- Y2Cr2S5 (space group R-3m): r²SCAN+rVV10 mean atomic volume 21 Å³ per atom